Simulation summary

formula; symmetry; system; functional; remark; result
magnesium orthovanadate (Mg₃V₂O₈); Cmce; bromine at the oxygen position (site 1 of 3), site fraction 1/16; r2SCAN meta-GGA; -; "cell parameter a 6.158 Å; cell parameter along the b axis 11.65 Å; c 8.561 Å; avg. dopant–NN distance 2.467 Å; volume change per atom 7.417 %"
(0001) Nb₃W surface; R3̄m; slab thickness = 5.6 Å; HISS; doubtful; DOS within ~0.2 eV of EF 0.723 states/eV per atom